Calculated properties

crystal & symmetry & system & theory & result \\
\hline
Mg2ZrAu4Ge & P4/mmm & - & LDA & DOS near E$_{F}$ (about ±0.2 eV) 0.394 states/eV per atom \\
YTi$_{2}$N$_{3}$ (yttrium titanium nitride) & P$\bar{3}$m1, no. 164 & - & r2SCAN+SOC & DOS near E$_{F}$ (about ±0.2 eV) 0.338 states/eV per atom \\
W$_{2}$Si$_{3}$C$_{5}$ & R3m, no. 160 & - & PBEsol & DOS near E$_{F}$ (about ±0.2 eV) 0.275 states/eV per atom; G$_{VRH}$ 106.0 GPa; polycrystalline Young's modulus (Hill) 276.9 GPa; c$_{11}$ 417.2 GPa; c$_{12}$ 138.4 GPa; c$_{13}$ 133.0 GPa \\
La3AlO & Pm-3m & - & sX-LDA & DOS near E$_{F}$ (about ±0.2 eV) 0.370 states/eV per atom \\
Nb3VCN2 & Immm & - & PBEsol & DOS near E$_{F}$ (about ±0.2 eV) 0.537 states/eV per atom; G$_{VRH}$ 154.7 GPa; polycrystalline Young's modulus (Hill) 391.9 GPa; VRH Poisson's ratio 0.267; speed of sound (longitudinal, polycrystalline) 7.926 km s⁻¹; isotropic aggregate V$_{S}$ 4.468 km s⁻¹ \\
DyMn$_{2}$Si$_{2}$ (dysprosium manganese silicide) & I4/mmm, no. 139 & - & HSE06 & DOS near E$_{F}$ (about ±0.2 eV) 0.240 states/eV per atom; spin polarisation in the vicinity of the Fermi level -28.88 %; maximum local spin moment 5.002 Bohr magnetons \\
SrMgCu$_{2}$Zn$_{2}$ intermetallic & P$\bar{3}$m1, no. 164 & - & LDA & DOS near E$_{F}$ (about ±0.2 eV) 0.457 states/eV per atom \\
SnTaS$_{3}$Se & P3m1, no. 156 & - & rev-vdW-DF2 & DOS near E$_{F}$ (about ±0.2 eV) 0.372 states/eV per atom \\
Nb$_{3}$B$_{4}$ (niobium boride) & Immm, no. 71 & under +4.5% shear between [010] and [001] & optPBE-vdW & DOS near E$_{F}$ (about ±0.2 eV) 0.316 states/eV per atom; strain energy E$_{s}$ 14.79 meV/atom; τ$_{shear}$ 9.899 GPa \\
ScPt$_{2}$Zn$_{3}$ intermetallic & P6/mmm, no. 191 & - & HSE06 & DOS near E$_{F}$ (about ±0.2 eV) 0.443 states/eV per atom; G$_{VRH}$ 50.44 GPa; polycrystalline Young's modulus (Hill) 134.8 GPa; c$_{11}$ 190.1 GPa; c$_{12}$ 105.5 GPa; c$_{13}$ 97.20 GPa \\
Ru$_{2}$SiP & P4/mmm, no. 123 & - & HISS & DOS near E$_{F}$ (about ±0.2 eV) 0.308 states/eV per atom \\
Au$_{2}$Ge$_{2}$BiSb & Pm, no. 6 & +0.5% axial strain in the [001] direction & r2SCAN & DOS near E$_{F}$ (about ±0.2 eV) 0.433 states/eV per atom \\
BaMgAlSn2 & I-4m2 & +0.75% shear strain between [001] and [100] & LDA & DOS near E$_{F}$ (about ±0.2 eV) 0.410 states/eV per atom \\
In$_{2}$CuAu intermetallic & Amm2, no. 38 & - & rev-vdW-DF2 & DOS near E$_{F}$ (about ±0.2 eV) 0.325 states/eV per atom \\
LaO$_{2}$ (lanthanum oxide) & I4/mmm, no. 139 & - & r2SCAN+D4 & DOS near E$_{F}$ (about ±0.2 eV) 0.391 states/eV per atom; average band velocity magnitude at E$_{F}$ 5.480 10⁵ m/s \\
Sc$_{4}$Ru$_{3}$In intermetallic & P4/mmm, no. 123 & - & r2SCAN+rVV10 & DOS near E$_{F}$ (about ±0.2 eV) 0.530 states/eV per atom \\
Nb$_{2}$V$_{3}$Al intermetallic & R$\bar{3}$m, no. 166 & +2.4% equibiaxial strain in (11$\bar{2}$0), other strain components zero & HSE12s & DOS near E$_{F}$ (about ±0.2 eV) 0.861 states/eV per atom; strain energy E$_{s}$ 21.72 meV/atom; average of the two in-plane principal stresses (tension taken as positive) 9.111 GPa \\
Ca$_{2}$AgIn intermetallic & P4/mmm, no. 123 & - & rev-vdW-DF2 & DOS near E$_{F}$ (about ±0.2 eV) 0.668 states/eV per atom \\
AgCuAl$_{2}$ intermetallic & Pmm2, no. 25 & in the AgCuZn$_{2}$ lattice & PBEsol & DOS near E$_{F}$ (about ±0.2 eV) 0.200 states/eV per atom; average band velocity magnitude at E$_{F}$ 7.630 10⁵ m/s; orientationally averaged unscreened plasma frequency 5.546 eV; (ρλ)_avg over directions 16.00 10⁻¹⁶ Ω m² \\
ordered CaZnGe$_{0.5}$Sn$_{0.5}$ & P$\bar{6}$m2, no. 187 & - & r2SCAN & DOS near E$_{F}$ (about ±0.2 eV) 0.196 states/eV per atom; G$_{VRH}$ 37.43 GPa; polycrystalline Young's modulus (Hill) 90.06 GPa; c$_{11}$ 135.0 GPa; c$_{12}$ 39.90 GPa; c$_{13}$ 23.95 GPa \\
CdNbNi$_{2}$ intermetallic & P4/mmm, no. 123 & in the CdNbPt$_{2}$ lattice & PBEsol & DOS near E$_{F}$ (about ±0.2 eV) 0.778 states/eV per atom \\
ZrAl2Si & I-4m2 & - & r2SCAN & DOS near E$_{F}$ (about ±0.2 eV) 0.210 states/eV per atom; average band velocity magnitude at E$_{F}$ 4.183 10⁵ m/s; orientationally averaged unscreened plasma frequency 2.726 eV; Drude plasma frequency for light polarized in the basal plane 2.982 eV; Drude plasma energy ħω_p along the c axis 2.124 eV; (ρλ)_avg over directions 34.05 10⁻¹⁶ Ω m² \\
Pt$_{2}$CuGa intermetallic & P4/mmm, no. 123 & - & AM05 & DOS near E$_{F}$ (about ±0.2 eV) 0.197 states/eV per atom; average band velocity magnitude at E$_{F}$ 5.180 10⁵ m/s \\
CaMg$_{2}$Ga$_{2}$ intermetallic & I4/mmm, no. 139 & - & LDA & DOS near E$_{F}$ (about ±0.2 eV) 0.482 states/eV per atom \\
Y$_{3}$ZnAl$_{2}$ intermetallic & P4/mmm, no. 123 & - & AM05 & DOS near E$_{F}$ (about ±0.2 eV) 0.533 states/eV per atom \\
AgPtCu intermetallic & P4/nmm, no. 129 & in the CoPtCu lattice & PBEsol+SOC & DOS near E$_{F}$ (about ±0.2 eV) 0.397 states/eV per atom \\
SiGe$_{4}$C & P3m1, no. 156 & under an applied pressure of 4.5 GPa & PBEsol & DOS near E$_{F}$ (about ±0.2 eV) 0.120 states/eV per atom \\
Ca$_{3}$AuAl$_{3}$Ge$_{2}$ (calcium gold aluminum germanide) & P$\bar{6}$2m, no. 189 & - & WC & DOS near E$_{F}$ (about ±0.2 eV) 0.176 states/eV per atom \\
ordered Ga$_{0.6}$Al$_{0.4}$As$_{0.2}$Sb$_{0.8}$ & R3m, no. 160 & -1.6% axial strain in the [0001] direction & PBEsol & DOS near E$_{F}$ (about ±0.2 eV) 0.048 states/eV per atom; strain energy E$_{s}$ 2.144 meV/atom; σ$_{uniaxial}$ (tensile > 0) -1.541 GPa \\
W$_{2}$MnCr$_{3}$ intermetallic & Amm2, no. 38 & - & LDA & DOS near E$_{F}$ (about ±0.2 eV) 1.008 states/eV per atom \\
CrGe (chromium germanide) & P2$_{1}$3, no. 198 & (001)-plane biaxial strain: +1.5% & MS-PBEl & DOS near E$_{F}$ (about ±0.2 eV) 0.646 states/eV per atom; spin polarisation in the vicinity of the Fermi level -12.29 %; maximum local spin moment 1.922 Bohr magnetons; strain energy E$_{s}$ 4.545 meV/atom; average of the two in-plane principal stresses (tension taken as positive) 4.050 GPa \\
PtAlF$_{6}$ (platinum aluminum fluoride) & C2/m, no. 12 & - & HSE06 & DOS near E$_{F}$ (about ±0.2 eV) 0.650 states/eV per atom \\